Relaxed structures from a DFT study of N2 adsorbed on Ir(111) precovered with 3.1 acac per nm²

They can include metastable forms and reference structures, such as a clean host or a free molecule. Learned potentials proposed many of the starting structures, and made any amorphous part.

A slab (C25H35Ir150N2O10), relaxed in rev-vdW-DF2 with the first 100 atoms held:
222
Lattice="13.643 0 0 -6.8215 11.8152 0 0 0 30" pbc="T T F"
Ir 1.364 0.788 6
Ir 4.093 0.788 6
Ir 6.821 0.788 6
Ir 9.55 0.788 6
Ir 12.279 0.788 6
Ir 0 3.151 6
Ir 2.729 3.151 6
Ir 5.457 3.151 6
Ir 8.186 3.151 6
Ir 10.914 3.151 6
Ir -1.364 5.514 6
Ir 1.364 5.514 6
Ir 4.093 5.514 6
Ir 6.822 5.514 6
Ir 9.55 5.514 6
Ir -2.729 7.877 6
Ir 0 7.877 6
Ir 2.729 7.877 6
Ir 5.457 7.877 6
Ir 8.186 7.877 6
Ir -4.093 10.24 6
Ir -1.364 10.24 6
Ir 1.364 10.24 6
Ir 4.093 10.24 6
Ir 6.822 10.24 6
Ir 0 0 8.228
Ir 2.729 0 8.228
Ir 5.457 0 8.228
Ir 8.186 0 8.228
Ir 10.914 0 8.228
Ir -1.364 2.363 8.228
Ir 1.364 2.363 8.228
Ir 4.093 2.363 8.228
Ir 6.822 2.363 8.228
Ir 9.55 2.363 8.228
Ir -2.729 4.726 8.228
Ir 0 4.726 8.228
Ir 2.729 4.726 8.228
Ir 5.457 4.726 8.228
Ir 8.186 4.726 8.228
Ir -4.093 7.089 8.228
Ir -1.364 7.089 8.228
Ir 1.364 7.089 8.228
Ir 4.093 7.089 8.228
Ir 6.821 7.089 8.228
Ir -5.457 9.452 8.228
Ir -2.729 9.452 8.228
Ir 0 9.452 8.228
Ir 2.729 9.452 8.228
Ir 5.457 9.452 8.228
Ir 0 1.575 10.456
Ir 2.729 1.575 10.456
Ir 5.457 1.575 10.456
Ir 8.186 1.575 10.456
Ir 10.914 1.575 10.456
Ir -1.364 3.938 10.456
Ir 1.364 3.938 10.456
Ir 4.093 3.938 10.456
Ir 6.822 3.938 10.456
Ir 9.55 3.938 10.456
Ir -2.729 6.301 10.456
Ir 0 6.301 10.456
Ir 2.729 6.301 10.456
Ir 5.457 6.301 10.456
Ir 8.186 6.301 10.456
Ir -4.093 8.665 10.456
Ir -1.364 8.665 10.456
Ir 1.364 8.665 10.456
Ir 4.093 8.665 10.456
Ir 6.821 8.665 10.456
Ir -5.457 11.027 10.456
Ir -2.729 11.027 10.456
Ir 0 11.027 10.456
Ir 2.729 11.027 10.456
Ir 5.457 11.027 10.456
Ir 1.364 0.788 12.684
Ir 4.093 0.788 12.684
Ir 6.821 0.788 12.684
Ir 9.55 0.788 12.684
Ir 12.279 0.788 12.684
Ir 0 3.151 12.684
Ir 2.729 3.151 12.684
Ir 5.457 3.151 12.684
Ir 8.186 3.151 12.684
Ir 10.914 3.151 12.684
Ir -1.364 5.514 12.684
Ir 1.364 5.514 12.684
Ir 4.093 5.514 12.684
Ir 6.822 5.514 12.684
Ir 9.55 5.514 12.684
Ir -2.729 7.877 12.684
Ir 0 7.877 12.684
Ir 2.729 7.877 12.684
Ir 5.457 7.877 12.684
Ir 8.186 7.877 12.684
Ir -4.093 10.24 12.684
Ir -1.364 10.24 12.684
Ir 1.364 10.24 12.684
Ir 4.093 10.24 12.684
Ir 6.822 10.24 12.684
Ir 5.463 0.003 14.923
Ir 8.185 0.008 14.903
Ir 13.625 0.005 14.924
Ir 1.346 2.353 14.887
Ir 4.104 2.364 14.916
Ir 6.832 2.362 14.898
Ir 12.255 2.359 14.914
Ir -0.015 4.724 14.876
Ir 2.735 4.728 14.882
Ir 5.445 4.721 14.889
Ir 8.201 4.724 14.88
Ir 10.897 4.731 14.914
Ir -4.071 7.093 14.921
Ir -1.355 7.09 14.908
Ir 1.373 7.078 14.927
Ir 4.087 7.082 14.894
Ir 6.818 7.085 14.874
Ir -2.722 9.449 14.933
Ir -5.456 9.461 14.898
Ir 0.003 9.452 14.95
Ir 5.433 9.458 14.909
Ir -4.092 11.805 14.897
Ir 9.555 2.373 14.962
Ir 2.718 9.443 14.975
Ir 4.071 11.813 14.957
Ir 2.71 1.602 17.035
Ir 1.355 3.93 17.032
Ir -1.356 3.958 17.048
Ir 6.827 3.985 17.028
Ir 8.18 6.321 17.048
Ir 6.824 8.647 17.014
Ir 0.032 1.6 17.111
Ir 5.44 1.578 17.098
Ir 8.156 1.616 17.133
Ir 4.105 3.925 17.098
Ir 0.016 6.246 17.105
Ir 2.755 6.259 17.148
Ir 5.492 6.299 17.14
Ir 1.356 8.608 17.127
Ir -4.121 8.658 17.11
Ir -1.396 8.707 17.096
Ir 4.129 8.658 17.121
Ir -5.445 11.036 17.13
Ir -2.716 11.038 17.099
Ir 2.705 11.003 17.118
Ir 5.475 11.019 17.11
Ir 10.943 1.576 17.183
Ir 0.04 11.059 17.182
Ir 9.556 3.99 17.271
Ir -2.663 6.345 17.251
N 9.363 4.05 19.141
C 4.855 6.851 19.089
O 4.699 8.223 19.057
O -1.697 8.392 19.063
O 2.197 10.98 19.085
C 0.895 11.46 19.142
C 7.823 1.206 19.187
O 5.516 1.78 19.173
O -0.07 1.87 19.238
O 3.892 3.898 19.199
C 3.416 6.235 19.183
C -0.341 6.447 19.151
C -1.797 7.011 19.171
O 1.192 8.327 19.218
O -4.53 8.696 19.244
O 5.239 10.979 19.209
O -2.888 11.258 19.222
C 11.198 1.413 19.326
C -5.281 10.991 19.264
C -4.015 11.681 19.614
H -0.307 5.485 19.684
H -6.125 11.516 19.724
C 11.38 0.015 19.828
H 8.691 1.459 19.808
C 6.624 1.788 19.771
C -1.198 2.101 19.761
C 3.415 4.912 19.779
H 2.84 6.936 19.795
C 0.543 7.438 19.815
C -5.218 9.601 19.77
H 10.369 1.869 19.876
H 6.83 6.834 19.961
H -0.168 9.828 20.111
H 5.924 5.327 20.205
C 5.834 6.422 20.172
H -3.68 6.811 20.23
N 9.21 4.061 20.261
C 0.104 10.867 20.3
C -2.614 6.614 20.387
H -0.838 11.41 20.447
H 3.628 1.636 20.479
C 2.772 0.969 20.632
H 1.83 1.528 20.562
H -2.47 5.554 20.621
H 6.578 9.256 20.726
C -1.212 2.942 21.006
H -0.376 3.655 20.996
C 7.647 9.288 21.012
H 11.476 3.467 21.131
H 1.777 4.608 21.096
C 6.627 2.334 21.169
H 7.083 3.337 21.157
C 2.876 4.694 21.164
H 5.495 6.792 21.161
H 3.851 10.393 21.229
H 0.714 10.924 21.223
C 4.125 11.456 21.218
H -2.285 7.215 21.256
C 0.604 7.482 21.318
H 7.94 8.317 21.429
H 10.102 0.254 21.555
H 2.837 0.515 21.641
H 5.601 2.413 21.552
H 3.262 3.759 21.588
H 1.538 7.95 21.656
H -0.235 8.111 21.663
H 7.241 1.709 21.834
H 3.104 5.544 21.822
H 0.476 6.488 21.765
H 7.768 10.085 21.761
H -1.085 2.283 21.886
H 4.969 11.61 21.916

A slab (C25H35Ir150N2O10), relaxed in rev-vdW-DF2 with the first 100 atoms held:
222
Lattice="13.643 0 0 -6.8215 11.8152 0 0 0 30" pbc="T T F"
Ir 1.364 0.788 6
Ir 4.093 0.788 6
Ir 6.821 0.788 6
Ir 9.55 0.788 6
Ir 12.279 0.788 6
Ir 0 3.151 6
Ir 2.729 3.151 6
Ir 5.457 3.151 6
Ir 8.186 3.151 6
Ir 10.914 3.151 6
Ir -1.364 5.514 6
Ir 1.364 5.514 6
Ir 4.093 5.514 6
Ir 6.822 5.514 6
Ir 9.55 5.514 6
Ir -2.729 7.877 6
Ir 0 7.877 6
Ir 2.729 7.877 6
Ir 5.457 7.877 6
Ir 8.186 7.877 6
Ir -4.093 10.24 6
Ir -1.364 10.24 6
Ir 1.364 10.24 6
Ir 4.093 10.24 6
Ir 6.822 10.24 6
Ir 0 0 8.228
Ir 2.729 0 8.228
Ir 5.457 0 8.228
Ir 8.186 0 8.228
Ir 10.914 0 8.228
Ir -1.364 2.363 8.228
Ir 1.364 2.363 8.228
Ir 4.093 2.363 8.228
Ir 6.822 2.363 8.228
Ir 9.55 2.363 8.228
Ir -2.729 4.726 8.228
Ir 0 4.726 8.228
Ir 2.729 4.726 8.228
Ir 5.457 4.726 8.228
Ir 8.186 4.726 8.228
Ir -4.093 7.089 8.228
Ir -1.364 7.089 8.228
Ir 1.364 7.089 8.228
Ir 4.093 7.089 8.228
Ir 6.821 7.089 8.228
Ir -5.457 9.452 8.228
Ir -2.729 9.452 8.228
Ir 0 9.452 8.228
Ir 2.729 9.452 8.228
Ir 5.457 9.452 8.228
Ir 0 1.575 10.456
Ir 2.729 1.575 10.456
Ir 5.457 1.575 10.456
Ir 8.186 1.575 10.456
Ir 10.914 1.575 10.456
Ir -1.364 3.938 10.456
Ir 1.364 3.938 10.456
Ir 4.093 3.938 10.456
Ir 6.822 3.938 10.456
Ir 9.55 3.938 10.456
Ir -2.729 6.301 10.456
Ir 0 6.301 10.456
Ir 2.729 6.301 10.456
Ir 5.457 6.301 10.456
Ir 8.186 6.301 10.456
Ir -4.093 8.665 10.456
Ir -1.364 8.665 10.456
Ir 1.364 8.665 10.456
Ir 4.093 8.665 10.456
Ir 6.821 8.665 10.456
Ir -5.457 11.027 10.456
Ir -2.729 11.027 10.456
Ir 0 11.027 10.456
Ir 2.729 11.027 10.456
Ir 5.457 11.027 10.456
Ir 1.364 0.788 12.684
Ir 4.093 0.788 12.684
Ir 6.821 0.788 12.684
Ir 9.55 0.788 12.684
Ir 12.279 0.788 12.684
Ir 0 3.151 12.684
Ir 2.729 3.151 12.684
Ir 5.457 3.151 12.684
Ir 8.186 3.151 12.684
Ir 10.914 3.151 12.684
Ir -1.364 5.514 12.684
Ir 1.364 5.514 12.684
Ir 4.093 5.514 12.684
Ir 6.822 5.514 12.684
Ir 9.55 5.514 12.684
Ir -2.729 7.877 12.684
Ir 0 7.877 12.684
Ir 2.729 7.877 12.684
Ir 5.457 7.877 12.684
Ir 8.186 7.877 12.684
Ir -4.093 10.24 12.684
Ir -1.364 10.24 12.684
Ir 1.364 10.24 12.684
Ir 4.093 10.24 12.684
Ir 6.822 10.24 12.684
Ir 5.461 0.019 14.896
Ir 8.196 0.01 14.903
Ir 10.903 0.007 14.924
Ir 1.343 2.354 14.882
Ir 4.097 2.372 14.905
Ir 6.817 2.374 14.929
Ir 9.551 2.357 14.907
Ir 12.273 2.355 14.904
Ir -2.72 4.744 14.914
Ir 0.008 4.738 14.893
Ir 2.729 4.726 14.908
Ir 5.454 4.723 14.906
Ir 8.178 4.726 14.893
Ir -4.083 7.104 14.91
Ir -1.361 7.089 14.93
Ir 1.361 7.088 14.896
Ir 4.069 7.088 14.926
Ir 6.818 7.125 14.914
Ir -2.732 9.442 14.906
Ir -0.014 9.444 14.9
Ir 5.43 9.44 14.94
Ir 2.721 9.465 14.922
Ir 8.175 9.463 14.947
Ir -4.113 11.807 14.886
Ir 6.808 11.809 14.899
Ir 2.726 1.574 17.032
Ir 8.176 6.283 17.049
Ir -0.02 11.015 17.041
Ir -2.708 11.056 17.039
Ir 5.462 1.546 17.13
Ir 8.193 1.58 17.138
Ir 10.939 1.604 17.097
Ir -1.328 3.927 17.072
Ir 1.346 3.882 17.053
Ir 6.86 3.956 17.116
Ir 9.559 3.974 17.055
Ir 2.747 6.215 17.088
Ir -2.694 6.266 17.141
Ir 5.48 6.318 17.052
Ir 4.053 8.63 17.134
Ir -4.087 8.651 17.142
Ir -1.352 8.662 17.104
Ir 1.344 8.679 17.101
Ir 6.809 8.658 17.149
Ir 2.725 11.038 17.113
Ir 5.449 11.025 17.089
Ir -5.389 11.054 17.099
Ir 0.009 1.534 17.232
Ir 4.103 3.912 17.152
Ir 0.054 6.295 17.203
C 0.125 0.47 19.148
O 2.252 6.014 19.057
C 1.03 6.673 19.132
C 1.33 8.2 19.134
C 5.779 11.251 19.135
O -5.508 11.566 19.086
O 10.774 1.812 19.233
C 8.38 1.546 19.297
O 5.23 1.591 19.289
C 4.239 3.783 19.299
O 6.621 4.21 19.294
O -3.019 6.315 19.296
C -3.945 8.54 19.308
O 3.736 8.593 19.253
O -1.557 8.874 19.27
O 6.646 8.976 19.265
O 2.441 11.115 19.282
C 5.437 4.626 19.536
C 9.643 2.237 19.62
C -2.718 9.309 19.56
H 4.893 11.672 19.633
C 8.411 0.135 19.708
H 7.527 2.073 19.733
H 3.349 4.253 19.734
C -3.862 7.141 19.743
H 0.518 8.725 19.654
H -4.811 9.047 19.739
C 4.464 2.431 19.826
C 2.625 8.466 19.82
C 6.193 10.003 19.825
H 5.99 6.654 20.043
H 0.925 2.222 20.121
H 0.029 5.045 20.117
H -2.012 11.244 20.146
H 4.241 6.271 20.22
H -3.801 11.051 20.202
C 0.128 1.481 20.283
H -0.833 2.008 20.329
C 5.26 5.887 20.335
C 0.177 6.125 20.261
H -0.803 6.617 20.281
H 10.399 4.088 20.389
H 8.148 5.96 20.412
C -2.834 10.559 20.379
C 9.63 3.342 20.632
H 0.242 10.528 20.602
H 8.641 3.811 20.686
C 8.87 6.673 20.843
C 0.683 11.509 20.826
H 2.869 1.54 20.903
H 6.71 0.426 21.003
C 3.818 2.056 21.13
H 0.685 6.281 21.234
H 0.308 0.971 21.251
H 8.324 7.503 21.307
C 2.642 8.473 21.324
C 6.162 9.973 21.329
H 5.425 5.63 21.402
H -2.78 10.278 21.449
H 9.866 2.904 21.621
H 9.458 6.135 21.601
H 4.451 1.355 21.69
H 3.587 2.94 21.738
H 2.684 7.423 21.664
H 1.724 8.91 21.734
H 6.114 8.941 21.701
H 3.526 8.998 21.706
H 7.097 10.436 21.692
H 5.327 10.569 21.723
H 1.289 11.412 21.745
N -1.864 7.93 22.704
N -0.866 8.338 22.926

A slab (C25H35Ir150N2O10), relaxed in rev-vdW-DF2 with the first 100 atoms held:
222
Lattice="13.643 0 0 -6.8215 11.8152 0 0 0 30" pbc="T T F"
Ir 1.364 0.788 6
Ir 4.093 0.788 6
Ir 6.821 0.788 6
Ir 9.55 0.788 6
Ir 12.279 0.788 6
Ir 0 3.151 6
Ir 2.729 3.151 6
Ir 5.457 3.151 6
Ir 8.186 3.151 6
Ir 10.914 3.151 6
Ir -1.364 5.514 6
Ir 1.364 5.514 6
Ir 4.093 5.514 6
Ir 6.822 5.514 6
Ir 9.55 5.514 6
Ir -2.729 7.877 6
Ir 0 7.877 6
Ir 2.729 7.877 6
Ir 5.457 7.877 6
Ir 8.186 7.877 6
Ir -4.093 10.24 6
Ir -1.364 10.24 6
Ir 1.364 10.24 6
Ir 4.093 10.24 6
Ir 6.822 10.24 6
Ir 0 0 8.228
Ir 2.729 0 8.228
Ir 5.457 0 8.228
Ir 8.186 0 8.228
Ir 10.914 0 8.228
Ir -1.364 2.363 8.228
Ir 1.364 2.363 8.228
Ir 4.093 2.363 8.228
Ir 6.822 2.363 8.228
Ir 9.55 2.363 8.228
Ir -2.729 4.726 8.228
Ir 0 4.726 8.228
Ir 2.729 4.726 8.228
Ir 5.457 4.726 8.228
Ir 8.186 4.726 8.228
Ir -4.093 7.089 8.228
Ir -1.364 7.089 8.228
Ir 1.364 7.089 8.228
Ir 4.093 7.089 8.228
Ir 6.821 7.089 8.228
Ir -5.457 9.452 8.228
Ir -2.729 9.452 8.228
Ir 0 9.452 8.228
Ir 2.729 9.452 8.228
Ir 5.457 9.452 8.228
Ir 0 1.575 10.456
Ir 2.729 1.575 10.456
Ir 5.457 1.575 10.456
Ir 8.186 1.575 10.456
Ir 10.914 1.575 10.456
Ir -1.364 3.938 10.456
Ir 1.364 3.938 10.456
Ir 4.093 3.938 10.456
Ir 6.822 3.938 10.456
Ir 9.55 3.938 10.456
Ir -2.729 6.301 10.456
Ir 0 6.301 10.456
Ir 2.729 6.301 10.456
Ir 5.457 6.301 10.456
Ir 8.186 6.301 10.456
Ir -4.093 8.665 10.456
Ir -1.364 8.665 10.456
Ir 1.364 8.665 10.456
Ir 4.093 8.665 10.456
Ir 6.821 8.665 10.456
Ir -5.457 11.027 10.456
Ir -2.729 11.027 10.456
Ir 0 11.027 10.456
Ir 2.729 11.027 10.456
Ir 5.457 11.027 10.456
Ir 1.364 0.788 12.684
Ir 4.093 0.788 12.684
Ir 6.821 0.788 12.684
Ir 9.55 0.788 12.684
Ir 12.279 0.788 12.684
Ir 0 3.151 12.684
Ir 2.729 3.151 12.684
Ir 5.457 3.151 12.684
Ir 8.186 3.151 12.684
Ir 10.914 3.151 12.684
Ir -1.364 5.514 12.684
Ir 1.364 5.514 12.684
Ir 4.093 5.514 12.684
Ir 6.822 5.514 12.684
Ir 9.55 5.514 12.684
Ir -2.729 7.877 12.684
Ir 0 7.877 12.684
Ir 2.729 7.877 12.684
Ir 5.457 7.877 12.684
Ir 8.186 7.877 12.684
Ir -4.093 10.24 12.684
Ir -1.364 10.24 12.684
Ir 1.364 10.24 12.684
Ir 4.093 10.24 12.684
Ir 6.822 10.24 12.684
Ir 5.466 0.01 14.902
Ir 8.182 0.009 14.924
Ir 10.912 0.003 14.896
Ir 1.367 2.38 14.898
Ir 4.098 2.37 14.903
Ir 6.824 2.361 14.907
Ir 9.552 2.356 14.906
Ir 12.269 2.371 14.932
Ir -2.723 4.73 14.903
Ir 0 4.724 14.942
Ir 2.723 4.735 14.899
Ir 5.434 4.733 14.925
Ir 8.185 4.759 14.921
Ir -1.363 7.077 14.898
Ir 1.346 7.095 14.924
Ir 4.083 7.121 14.939
Ir 6.79 7.082 14.937
Ir 9.537 7.098 14.938
Ir -2.744 9.444 14.881
Ir 2.72 9.448 14.925
Ir 8.176 9.448 14.891
Ir 0.014 9.462 14.907
Ir 5.451 9.472 14.931
Ir -4.109 11.811 14.875
Ir 6.817 11.813 14.89
Ir 2.721 1.527 17.049
Ir -1.372 8.69 17.023
Ir -2.726 11.032 17.024
Ir 0.062 1.579 17.06
Ir 8.218 1.595 17.105
Ir -1.349 3.901 17.148
Ir 4.11 3.863 17.089
Ir 9.549 3.911 17.054
Ir 6.842 3.959 17.053
Ir -2.734 6.283 17.118
Ir -0.019 6.278 17.114
Ir 2.717 6.293 17.094
Ir 5.417 6.272 17.139
Ir -4.021 8.689 17.089
Ir 4.109 8.696 17.115
Ir 6.827 8.666 17.085
Ir -0.007 11.033 17.108
Ir 2.74 11.037 17.095
Ir 5.538 11.074 17.069
Ir 10.922 1.54 17.229
Ir 5.465 1.558 17.154
Ir 1.422 3.931 17.208
Ir 8.172 6.292 17.152
Ir 1.337 8.654 17.231
Ir -5.42 10.987 17.21
O 5.475 11.575 19.041
C 11.097 0.467 19.146
O 3.614 3.654 19.062
C 2.392 4.308 19.136
C 2.675 5.838 19.137
N 1.319 8.738 19.106
C 7.183 8.932 19.126
O -4.095 9.213 19.077
C -5.276 9.943 19.136
C 3.14 11.23 19.137
C -2.65 6.204 19.233
O 4.107 8.994 19.231
O -0.258 11.04 19.247
C 5.612 1.435 19.296
O 7.991 1.858 19.276
O -1.648 4.021 19.289
O 5.076 6.255 19.266
O -0.278 6.587 19.282
O 7.992 6.638 19.271
C 6.813 2.275 19.538
H 6.318 9.392 19.624
H 4.725 1.899 19.747
H 1.855 6.344 19.662
H -3.528 6.676 19.682
C -1.429 6.93 19.668
H 2.258 11.608 19.679
C 5.853 0.081 19.823
C -2.454 4.847 19.784
C 3.961 6.127 19.825
C 7.556 7.676 19.825
C 3.694 10.022 19.82
H 1.351 2.694 20.114
H 7.396 4.285 20.064
H -4.46 11.689 20.103
H 5.641 3.933 20.247
N 1.36 8.83 20.23
C 11.112 1.392 20.337
H 11.969 2.07 20.274
C 1.537 3.767 20.269
H 0.574 4.29 20.314
C -5.272 10.965 20.26
H -6.227 11.509 20.281
H 10.179 1.967 20.365
C 6.654 3.528 20.353
H -2.353 8.699 20.373
C -1.617 7.962 20.738
H 9.518 4.09 20.854
H -0.676 8.446 21.011
H -2.53 11.099 21.017
C 10.507 4.521 21.084
H 2.06 3.892 21.238
H -5.117 10.463 21.237
C -1.529 11.538 21.169
H 11.193 0.811 21.274
C 3.943 6.196 21.326
C 7.508 7.65 21.328
C 3.87 10.036 21.314
H 6.817 3.257 21.417
H 4.833 10.527 21.535
H -2.063 7.483 21.628
H 11.078 3.783 21.659
H 3.799 5.173 21.716
H 10.339 5.429 21.679
H 4.884 6.597 21.72
H 7.497 6.618 21.704
H 3.086 6.793 21.672
H 6.645 8.215 21.707
H 8.417 8.155 21.701
H 3.9 9.012 21.705
H -0.896 10.784 21.655
H 5.177 0.609 21.808
H 3.073 10.606 21.808

A slab (C25H35Ir150N2O10), relaxed in rev-vdW-DF2 with the first 100 atoms held:
222
Lattice="13.643 0 0 -6.8215 11.8152 0 0 0 30" pbc="T T F"
Ir 1.364 0.788 6
Ir 4.093 0.788 6
Ir 6.821 0.788 6
Ir 9.55 0.788 6
Ir 12.279 0.788 6
Ir 0 3.151 6
Ir 2.729 3.151 6
Ir 5.457 3.151 6
Ir 8.186 3.151 6
Ir 10.914 3.151 6
Ir -1.364 5.514 6
Ir 1.364 5.514 6
Ir 4.093 5.514 6
Ir 6.822 5.514 6
Ir 9.55 5.514 6
Ir -2.729 7.877 6
Ir 0 7.877 6
Ir 2.729 7.877 6
Ir 5.457 7.877 6
Ir 8.186 7.877 6
Ir -4.093 10.24 6
Ir -1.364 10.24 6
Ir 1.364 10.24 6
Ir 4.093 10.24 6
Ir 6.822 10.24 6
Ir 0 0 8.228
Ir 2.729 0 8.228
Ir 5.457 0 8.228
Ir 8.186 0 8.228
Ir 10.914 0 8.228
Ir -1.364 2.363 8.228
Ir 1.364 2.363 8.228
Ir 4.093 2.363 8.228
Ir 6.822 2.363 8.228
Ir 9.55 2.363 8.228
Ir -2.729 4.726 8.228
Ir 0 4.726 8.228
Ir 2.729 4.726 8.228
Ir 5.457 4.726 8.228
Ir 8.186 4.726 8.228
Ir -4.093 7.089 8.228
Ir -1.364 7.089 8.228
Ir 1.364 7.089 8.228
Ir 4.093 7.089 8.228
Ir 6.821 7.089 8.228
Ir -5.457 9.452 8.228
Ir -2.729 9.452 8.228
Ir 0 9.452 8.228
Ir 2.729 9.452 8.228
Ir 5.457 9.452 8.228
Ir 0 1.575 10.456
Ir 2.729 1.575 10.456
Ir 5.457 1.575 10.456
Ir 8.186 1.575 10.456
Ir 10.914 1.575 10.456
Ir -1.364 3.938 10.456
Ir 1.364 3.938 10.456
Ir 4.093 3.938 10.456
Ir 6.822 3.938 10.456
Ir 9.55 3.938 10.456
Ir -2.729 6.301 10.456
Ir 0 6.301 10.456
Ir 2.729 6.301 10.456
Ir 5.457 6.301 10.456
Ir 8.186 6.301 10.456
Ir -4.093 8.665 10.456
Ir -1.364 8.665 10.456
Ir 1.364 8.665 10.456
Ir 4.093 8.665 10.456
Ir 6.821 8.665 10.456
Ir -5.457 11.027 10.456
Ir -2.729 11.027 10.456
Ir 0 11.027 10.456
Ir 2.729 11.027 10.456
Ir 5.457 11.027 10.456
Ir 1.364 0.788 12.684
Ir 4.093 0.788 12.684
Ir 6.821 0.788 12.684
Ir 9.55 0.788 12.684
Ir 12.279 0.788 12.684
Ir 0 3.151 12.684
Ir 2.729 3.151 12.684
Ir 5.457 3.151 12.684
Ir 8.186 3.151 12.684
Ir 10.914 3.151 12.684
Ir -1.364 5.514 12.684
Ir 1.364 5.514 12.684
Ir 4.093 5.514 12.684
Ir 6.822 5.514 12.684
Ir 9.55 5.514 12.684
Ir -2.729 7.877 12.684
Ir 0 7.877 12.684
Ir 2.729 7.877 12.684
Ir 5.457 7.877 12.684
Ir 8.186 7.877 12.684
Ir -4.093 10.24 12.684
Ir -1.364 10.24 12.684
Ir 1.364 10.24 12.684
Ir 4.093 10.24 12.684
Ir 6.822 10.24 12.684
Ir 5.46 0.019 14.897
Ir 8.196 0.01 14.902
Ir 10.903 0.007 14.925
Ir 1.343 2.354 14.883
Ir 4.096 2.372 14.905
Ir 6.816 2.374 14.927
Ir 9.551 2.358 14.907
Ir 12.273 2.354 14.905
Ir -2.719 4.744 14.914
Ir 0.008 4.739 14.894
Ir 2.729 4.727 14.909
Ir 5.454 4.724 14.905
Ir 8.177 4.726 14.892
Ir -4.084 7.103 14.91
Ir -1.362 7.089 14.932
Ir 1.36 7.088 14.896
Ir 4.069 7.088 14.926
Ir 6.819 7.124 14.914
Ir -2.732 9.442 14.904
Ir -0.015 9.445 14.899
Ir 5.431 9.44 14.94
Ir 2.722 9.466 14.921
Ir 8.176 9.463 14.949
Ir -4.113 11.807 14.886
Ir 6.809 11.809 14.9
Ir 2.725 1.574 17.032
Ir 8.178 6.283 17.049
Ir -0.02 11.016 17.04
Ir -2.709 11.055 17.042
Ir 5.46 1.546 17.131
Ir 8.191 1.579 17.134
Ir 10.941 1.603 17.097
Ir -1.327 3.927 17.071
Ir 1.345 3.883 17.054
Ir 4.102 3.914 17.149
Ir 6.858 3.954 17.111
Ir 9.56 3.973 17.055
Ir 2.746 6.217 17.089
Ir -2.697 6.265 17.144
Ir 5.481 6.318 17.053
Ir -4.085 8.647 17.147
Ir 4.056 8.63 17.134
Ir -1.35 8.664 17.101
Ir 1.345 8.681 17.098
Ir 6.812 8.657 17.148
Ir 2.725 11.038 17.114
Ir 5.449 11.023 17.09
Ir -5.388 11.054 17.102
Ir 0.009 1.533 17.233
Ir 0.054 6.296 17.207
C 0.124 0.468 19.15
O 2.253 6.025 19.06
C 1.032 6.687 19.135
C 1.333 8.213 19.131
C 5.781 11.245 19.136
O -5.505 11.572 19.091
O 10.76 1.799 19.241
C 8.365 1.539 19.296
O 5.212 1.598 19.294
C 4.242 3.8 19.299
O 6.627 4.195 19.282
O -2.995 6.306 19.29
C -3.936 8.526 19.291
O 3.738 8.599 19.255
O -1.555 8.91 19.256
O 6.654 8.972 19.266
O 2.434 11.114 19.285
C 5.451 4.626 19.53
C 9.623 2.253 19.58
H 0.52 8.739 19.648
C -2.72 9.324 19.56
H 4.893 11.663 19.634
C 8.403 0.133 19.711
H 7.51 2.068 19.725
H 3.357 4.283 19.731
H -4.807 9.008 19.746
C 4.439 2.441 19.819
C -3.762 7.157 19.804
C 2.625 8.481 19.819
C 6.201 9.998 19.826
H 0.9 2.233 20.124
H -0.004 5.081 20.122
H 6.058 6.633 20.051
H 4.295 6.308 20.206
H -2.063 11.264 20.181
C 0.112 1.483 20.281
H -0.857 1.996 20.319
H 10.447 4.079 20.338
C 5.3 5.888 20.333
C 0.189 6.153 20.277
H -0.771 6.681 20.335
H -3.836 10.993 20.321
H 8.645 3.981 20.397
C -2.844 10.536 20.43
C 9.584 3.425 20.514
H 0.227 10.531 20.602
H 2.85 1.469 20.831
H 8.189 6.354 20.797
C 0.675 11.509 20.829
H 6.705 0.428 21.009
C 3.748 2.053 21.095
C 9.166 6.786 21.074
H 0.73 6.276 21.237
H 0.292 0.979 21.253
C 2.639 8.496 21.324
C 6.179 9.97 21.33
H 5.439 5.622 21.401
H -2.711 10.215 21.483
H 9.629 3.04 21.552
H 9.731 6.025 21.628
H 4.396 1.406 21.702
H 3.43 2.931 21.673
H 2.776 7.455 21.668
H 8.979 7.667 21.704
H 1.688 8.857 21.732
H 6.147 8.937 21.703
H 3.475 9.096 21.702
H 7.11 10.446 21.686
H 5.34 10.556 21.728
H 1.281 11.405 21.747
N -0.433 3.768 22.915
N -1.435 4.223 22.892
